Simulation summary

pristine Ru(0001), Cl atom (bonded to Si, and to Ru of the surface) of intact adsorbed SiCl2, surface concentration Γ = 0.99 nm⁻² by r2SCAN ΔSCF on r2SCAN+rVV10 geometries (remark: its lab check passed, but had no case like this; at best metastable, as a reacted form is lower) -> E_B(Cl 2p3/2) (E_F = 0, calibrated to one experimental line) 198.73 eV
an O vacancy in amorphous In-Zn oxide (In:Zn = 1:3), 153-atom sample no. 6 by HISS + transition-state theory with r2SCAN prefactors (remark: a learned potential made the glass; not checked against measurements; corrected for the glass's own relaxation) -> E_a of defect diffusion in charge state +2, 100–400 °C 1.54 eV, log10 of the frequency factor D_0 for diffusion in cm²/s, charge +2, 100–400 °C 0.1
the reaction C2H6* → C2H5* + H* on Si-terminated TiSi(210) (axes b < c < a) by optB88-vdW//rev-vdW-DF2 (remark: not checked against measurements) -> reaction energy at infinite separation of the adsorbed species 0.51 eV
β-phase Si3N4(0001) at coverages of 6.0 NH2 nm⁻² and 6.0 NH nm⁻², reaction N-SiH2Cl* + NH2 → N-SiHCl* + NH3 (hydrogen abstraction by a radical; following N-H* + SiH2Cl2 → N-SiH2Cl* + HCl; the grafted Si is bonded to one NH of the surface), calculated in a cell of 1.50 square nanometers by transition-state theory on r2SCAN+rVV10 (remark: not checked against measurements) -> lg(k/s⁻¹) for passage over the barrier from the adsorbed state at 300 °C 11.4, lg(k/s⁻¹) for passage over the barrier from the adsorbed state at 400 °C 11.4
solid Ta(dmamp)2(NtBu)Cl, molecular solid, P21/c, 4 f.u. per primitive cell by PBE0-D4//rev-vdW-DF2 (remark: the same calculation in rev-vdW-DF2 missed its lab check on differences between like compounds) -> static sublimation energy without vibrational contributions 102.2 kJ mol⁻¹, estimated sublimation enthalpy ΔH_sub at 298 K (static ΔE_sub − 2RT) 97.3 kJ mol⁻¹, D4 dispersion correction to the static sublimation energy 114.6 kJ mol⁻¹
gaseous Mo2Cl10 in the saturated vapor over solid Mo2Cl10, molecular crystal, space group P-1, 1 formula unit per primitive cell by PBE0-D4//rev-vdW-DF2 (remark: the same calculation in rev-vdW-DF2 missed its lab check on differences between like compounds; melting and decomposition are ignored; the crystal has an imaginary mode; the crystal's vibrations may need more k-points; the crystal's electronic state is unsure) -> mole fraction at the temperature giving a vapor pressure of 1 Torr 2e-05
bare Mo(110), inhibitor layer of octylphosphonic acid (bound by OctPO3H2 → PC8H18O3* + ½ H2), 1.54 nm² cell by optB88-vdW//r2SCAN+rVV10 (remark: r2SCAN+rVV10 missed its lab check on layers' densities and losses; its electronic state is in doubt) -> reaction energy per additional molecule on increasing the coverage from 5.9 to 6.5 nm⁻² 6.99 eV
substitutional H on the O site in a W(110)/monoclinic HfO2(010)/W(110) stack with 5.6 excess O atoms per nm², 1.8 Å from the outermost atomic plane of the electrode at interface 1, coordinated by 2 Hf and 2 W, 9.4×10¹³ cm⁻² by HSE (remark: one site in one model; includes a wider rearrangement of the stack; not checked against measurements) -> defect formation energy for electrons exchanged with the electrode Fermi level, with respect to H2 and O2 molecules 4.08 eV
amorphous In-Zn-O with In:Zn = 2:1, In atom (bonded to 5 O; 3.55 Å from the defect) at an O vacancy holding one H (charge +1; as H on metal; the missing O was bonded to 3 In; nearest metals In at 1.8 Å, In at 2.1 Å, In at 3.5 Å, In at 3.6 Å and In at 3.6 Å) by HSE06 on r2SCAN geometries (remark: such values missed their lab check, which had only other elements; a learned potential made the glass; includes a lasting rearrangement of the glass; the sign means little, as η is near 1) -> C_Q(¹¹⁵In) 185 MHz
hydroxylated α-Al2O3(0001) with 15.3 bridging OH/nm², reaction O-H* + AlMe2Cl → O-AlMeCl* + CH4 (first ligand exchange), cell cross-section 1.37 nm² parallel to the surface by RPBE//r2SCAN+rVV10 (remark: not checked against measurements) -> E_ads before reaction (negative = bound) -0.66 eV, energy change on going from the separated reactants to the separated products -1.70 eV, energy of reaction from isolated reactants to isolated products, at the best site identified -2.02 eV, product-complex energy relative to the separated reactants (products adsorbed, not yet desorbed) -1.61 eV, desorption energy E_des (gaseous product) -0.09 eV
host-network oxygen near the interface of a-In3GaZn2O8 covered by a-Al2O3, 6.7 Å into the amorphous In3GaZn2O8 from interface 2, total charge +1, reaction: O-H → H on another O, sought towards the channel's middle by r²SCAN (remark: one path at one site in one model; only H's modes are counted; not checked against measurements) -> zero-point vibrational energy (ZPVE) correction to the forward barrier height, with H -0.144 eV, ZPE correction to E_a,fwd with D in place of H -0.102 eV, zero-point energy correction to the reverse barrier for hydrogen -0.137 eV, zero-point energy correction to the reverse barrier for deuterium -0.097 eV, ΔZPE of reaction for H -0.008 eV, difference in zero-point energy between products and reactants, with deuterium -0.005 eV
amorphous In-Zn-O with In:Zn = 1:2, O atom (bonded to 4 Zn at 1.92 to 2.03 Å), quenched structure 2, no defects by r²SCAN (remark: such values missed their lab check; a learned potential made the glass) -> ¹⁷O C_Q 1.38 MHz, η (EFG) 0.28